| compound | symmetry | system | method | remark | net magnetic moment μ [μB per atom] |
|---|---|---|---|---|---|
| monoclinic RuNiCu2 | Cm | - | PBE | - | 0.14 |
| cubic MnAl4 | Im-3m | keeping the MnGa4 lattice | PBEsol | - | 0.00 |
| MnFePtPd | P4mm | - | r2SCAN | not the ground state | 2.04 |
| trigonal Mg2CuO3 | P-3m1 | - | LDA | - | 0.17 |